| compound | space group | system | theory | remark | defect formation energy [eV] |
|---|---|---|---|---|---|
| Hf2GeSiO8 | I-4 | neutral missing hafnium atom (site 2 of 2), 24-atom supercell, elemental reference states | GGA-PBEsol | - | 17.47 |
| In4GaAs5 | Cm | neutral oxygen at an interstitial site, 30-atom supercell, elemental reference states | r²SCAN | doubtful: it includes the strain energy of another functional's geometry | -1.15 |
| C16 Zr2Ni | I4/mcm | neutral carbon at an interstitial site, 24-atom supercell, Ni-rich conditions | PET-OMat-S (machine-learned potential) | - | 0.13 |
| NbWS3Se | P3m1 | neutral tungsten-on-selenium antisite, 24-atom supercell, elemental reference states | rev-vdW-DF2 | - | 4.55 |
| ScCd3 | P6_3/mmc | neutral cadmium-on-scandium antisite, 24-atom supercell, Cd-rich conditions | r²SCAN | - | 0.42 |
| NbAs2 | I4/mmm | neutral Nb vacancy, 27-atom cell, Nb-rich | PET-MAD-S 1.6 (machine-learned potential) | doubtful: it includes the strain energy of another functional's geometry | 2.20 |
| ZrSnS3Se | P3m1 | neutral sulfur-on-selenium antisite, 24-atom supercell, elemental reference states | PBE+D3(BJ) | - | -0.47 |
| W2S3Se | P-3m1 | neutral selenium-on-sulfur antisite (site 2 of 3), 36-atom supercell, elemental reference states | PET-OMat-S (machine-learned potential) | doubtful: it includes the strain energy of another functional's geometry | 0.45 |
| TaMoS2Se2 | P-6m2 | neutral missing selenium atom, 24-atom supercell, elemental reference states | rev-vdW-DF2 | doubtful: it includes the strain energy of another functional's geometry | 2.80 |
| Zn3SSe2 | P3m1 | neutral S vacancy, 24-atom cell, from the pure elements | rev-vdW-DF2 | doubtful: it includes the strain energy of another functional's geometry | 3.82 |
| Zn2Sn3O8 | P63mc | neutral Zn vacancy (4-fold site), 26-atom cell, from the pure elements | DFT-LDA | doubtful: it includes the strain energy of another functional's geometry | 5.95 |
| vacancy-ordered double perovskite Rb2WCl6 | Fm-3m | neutral missing rubidium atom, 36-atom supercell, elemental reference states | GGA-PBEsol | - | 2.74 |
| MnSe | R-3m | neutral missing manganese atom, 28-atom supercell, Mn-rich conditions | PET-OMat-S (machine-learned potential) | - | -0.42 |
| Mg3SbBi | P3m1 | neutral oxygen at an interstitial site, (0001) biaxial strain ε = -0.8%, 45-atom cell, relative to the pure elements | GGA-PBE | doubtful: it includes the strain energy of another functional's geometry | -3.20 |
| TaWMo2N4 | P2/m | neutral missing tantalum atom, 32-atom supercell, elemental reference states | r²SCAN | - | 1.47 |
| cubic Laves phase CaPt2 | - | neutral missing platinum atom, 24-atom supercell, Ca-rich conditions | PET-MAD-S 1.6 (machine-learned potential) | - | 0.92 |
| SrAuSi3 | I4mm | neutral missing silicon atom (5-fold site), 25-atom supercell, elemental reference states | r²SCAN | doubtful | 1.22 |
| CdZn5S6 | P3m1 | neutral Zn vacancy (site 3 of 5), 48-atom cell, from the pure elements | PET-OMat-S+D3(BJ) (machine-learned potential) | - | 3.81 |
| zinc-blende MgTe | - | neutral missing tellurium atom, 32-atom supercell, Mg-rich conditions | PET-OMat-S (machine-learned potential) | - | 1.84 |
| Ga3AsSb2 | I-4m2 | neutral antimony-on-gallium antisite (next to 4 Sb), 30-atom supercell, elemental reference states | GGA-PBEsol | - | 1.87 |
| WMoSSe3 | Pmn2_1 | neutral molybdenum-on-sulfur antisite, 24-atom supercell, elemental reference states | MACE-MPA-0 (machine-learned potential) | doubtful: it includes the strain energy of another functional's geometry | 4.58 |
| Ge5Si11 | Pm | neutral missing silicon atom (site 1 of 11), 32-atom supercell, Si-rich conditions | DFT-LDA | doubtful: it includes the strain energy of another functional's geometry | 2.54 |
| Ge3Si | P3m1 | neutral missing silicon atom (site 1 of 3), 36-atom supercell, Si-rich conditions | PET-OMat-S (machine-learned potential) | - | 2.48 |
| ReNCl4 | I4 | neutral Re vacancy, 24-atom cell, from the pure elements | r²SCAN | doubtful: it includes the strain energy of another functional's geometry | 6.45 |
| SnPt3S4Se4 | P2/m | neutral missing sulfur atom (site 2 of 2), 24-atom supercell, elemental reference states | GGA-PBE | doubtful: it includes the strain energy of another functional's geometry | 1.77 |
| MgCdSn2O6 | R3 | neutral O interstitial, 40-atom cell, from the pure elements | SevenNet-l3i5 (machine-learned potential) | - | 1.81 |
| In4Al2P3Sb3 | P3m1 | neutral Sb vacancy (next to 3 Al and 1 In), 36-atom cell, from the pure elements | LAK | doubtful: it includes the strain energy of another functional's geometry | 3.49 |
| Mg3CdZn2O6 | P1 | neutral missing oxygen atom (site 6 of 6), 24-atom supercell, elemental reference states | GGA-PBEsol | - | 3.61 |
| HgCdSeTe | R3m | neutral Se-on-Te antisite, 28-atom cell, from the pure elements | PET-OMAD-S (machine-learned potential) | - | -0.25 |
| In4TeSe2S | P3m1 | neutral Te vacancy, 32-atom cell, from the pure elements | SevenNet-l3i5+D3(BJ) (machine-learned potential) | - | 1.48 |
| wurtzite CdTe | P63mc | neutral Te vacancy, 36-atom cell, Te-rich | PBE+D3 | doubtful | 2.78 |
| Cs4PBr | R-3m | neutral missing cesium atom (next to 1 Br, 6 Cs and 3 P), 24-atom supercell, elemental reference states | DFT-LDA | doubtful: it includes the strain energy of another functional's geometry | 1.38 |